First-principles data

When Ca1 Pd2 Sn1 (space group R-3m) is calculated with BEEF-vdW, the electronic density of states near the Fermi level (within about 0.2 eV) is 0.535 states/eV per atom and the average band velocity magnitude at EF is 6.715 10⁵ m/s. When Mo5 Ti3 (space group Fmmm) is calculated with DFT (PBEsol), the electronic density of states near the Fermi level (within about 0.2 eV) is 1.118 states/eV per atom, the Voigt–Reuss–Hill shear modulus is 61.11 GPa, the Young's modulus (Voigt–Reuss–Hill average) is 167.3 GPa, the ν_VRH is 0.368, the polycrystalline longitudinal elastic wave velocity vl is 5.895 km s⁻¹ and the polycrystalline transverse sound velocity is 2.690 km s⁻¹. When Ca1 Pd5 (space group P6/mmm) (at the lattice parameters of SrPd5) is calculated with WC+SOC, the electronic density of states near the Fermi level (within about 0.2 eV) is 0.908 states/eV per atom. We ran TM on Au4 Nb1 (space group I4/m) and found that its electronic density of states near the Fermi level (within about 0.2 eV) is 0.939 states/eV per atom. When C2 Ti1 W1 (space group Amm2) is calculated with DFT-LDA, the electronic density of states near the Fermi level (within about 0.2 eV) is 0.512 states/eV per atom. We ran optB86b-vdW on HfPd3Zn2 (space group P4/mmm) (on the lattice of NbPd3Zn2) and found that its electronic density of states near the Fermi level (within about 0.2 eV) is 0.383 states/eV per atom. We ran WC on N1 Se1 Ti1 Zr1 (space group P-6m2) and found that its electronic density of states near the Fermi level (within about 0.2 eV) is 0.427 states/eV per atom. When Sc2SnAs (space group R-3m) is calculated with MS-PBEl, the electronic density of states near the Fermi level (within about 0.2 eV) is 0.343 states/eV per atom and the average band velocity magnitude at EF is 5.389 10⁵ m/s. When Ca1 Cu2 Sc1 Si2 (space group P-3m1) (at the lattice parameters of CaScCu2Ge2) is calculated with r2SCAN+SOC, the electronic density of states near the Fermi level (within about 0.2 eV) is 0.377 states/eV per atom. When Cu3Au-type Pt3In (+0.8% (111) biaxial strain) is calculated with DFT (PBEsol), the electronic density of states near the Fermi level (within about 0.2 eV) is 0.751 states/eV per atom, the average band velocity magnitude at EF is 3.947 10⁵ m/s, the ΔE vs. the undeformed cell is 2.219 meV/atom and the average in-plane stress (tensile positive) is 2.717 GPa. When NiAs-type NbS is calculated with DFT (PBEsol), the electronic density of states near the Fermi level (within about 0.2 eV) is 0.654 states/eV per atom and the average band velocity magnitude at EF is 5.216 10⁵ m/s. When Al3 Ba1 Zn1 (space group I4mm) is calculated with r2SCAN+SOC, the electronic density of states near the Fermi level (within about 0.2 eV) is 0.327 states/eV per atom. We ran MS1 on LaIrGe (space group P63/mmc) and found that its electronic density of states near the Fermi level (within about 0.2 eV) is 0.731 states/eV per atom. We ran r2SCAN meta-GGA on In1 Y2 Zn1 (space group P4/mmm) (uniaxial strain ε = +2.4% along [001]) and found that its electronic density of states near the Fermi level (within about 0.2 eV) is 0.654 states/eV per atom, its average band velocity magnitude at EF is 3.731 10⁵ m/s, its ΔE vs. the undeformed cell is 2.196 meV/atom and its σ (uniaxial, tension positive) is 1.196 GPa. When InAuNiSn (space group P3m1) (+0.75% biaxial strain in the (11-20) plane) is calculated with r2SCAN+rVV10, the electronic density of states near the Fermi level (within about 0.2 eV) is 0.489 states/eV per atom, the average band velocity magnitude at EF is 7.815 10⁵ m/s and the average in-plane stress (tensile positive) is 0.954 GPa. When Zr2RuVN4 (space group P3m1) is calculated with DFT (PBEsol), the electronic density of states near the Fermi level (within about 0.2 eV) is 0.539 states/eV per atom. When In1 Pb1 Te1 (space group R-3m) (at the lattice parameters of InGeTe) is calculated with TASK, the electronic density of states near the Fermi level (within about 0.2 eV) is 0.152 states/eV per atom. We ran DFT-LDA on TaZnBi (space group I4/mmm) and found that its electronic density of states near the Fermi level (within about 0.2 eV) is 0.315 states/eV per atom. When ScZr2MgN (space group P4/mmm) (+2.4% biaxial strain in the (001) plane) is calculated with HSE06 hybrid DFT, the electronic density of states near the Fermi level (within about 0.2 eV) is 0.383 states/eV per atom, the ΔE vs. the undeformed cell is 18.14 meV/atom and the average in-plane stress (tensile positive) is 6.270 GPa. We ran vdW-DF3-opt2 on SnGeSi (space group P-3m1) (+1.8% shear strain between [11-20] and [1-100]) and found that its electronic density of states near the Fermi level (within about 0.2 eV) is 0.040 states/eV per atom. When Al1 Pt1 Sr2 (space group R3m) (uniaxial strain ε = +2% along [11-20]) is calculated with r2SCAN meta-GGA, the electronic density of states near the Fermi level (within about 0.2 eV) is 0.773 states/eV per atom, the average band velocity magnitude at EF is 4.439 10⁵ m/s and the σ (uniaxial, tension positive) is 0.527 GPa. When Rh5 Ti1 (space group Cmmm) (uniaxial strain ε = -2% along [001]) is calculated with HSE06 hybrid DFT, the electronic density of states near the Fermi level (within about 0.2 eV) is 0.666 states/eV per atom, the ΔE vs. the undeformed cell is 5.094 meV/atom and the σ (uniaxial, tension positive) is -5.809 GPa. When TaNbSSe3 (space group P3m1) is calculated with v2-sregTM, the electronic density of states near the Fermi level (within about 0.2 eV) is 0.869 states/eV per atom. We ran GAM on Ru5 Si4 Ta1 (space group P4/mmm) and found that its electronic density of states near the Fermi level (within about 0.2 eV) is 0.366 states/eV per atom, its Voigt–Reuss–Hill shear modulus is 144.3 GPa, its Young's modulus (Voigt–Reuss–Hill average) is 371.3 GPa, its elastic stiffness constant C11 is 520.4 GPa, its elastic stiffness constant C12 is 158.3 GPa and its elastic stiffness constant C13 is 198.6 GPa.